First-principles data

Pt2RuZr in #123 by r2SCAN meta-GGA -> mean Bader basin volume (Zr) 11.5 Å³, mean Bader basin volume (Ru) 15.7 Å³, mean Bader basin volume (Pt) 18.0 Å³
CaY2Ni4In2 in C2/m by r2SCAN meta-GGA -> field gradient Vzz (In) 17.9 ×10²¹ V/m², field gradient's asymmetry (In) 0.05, quadrupole coupling size (In) 334 MHz, highest NQR line (In) 55.7 MHz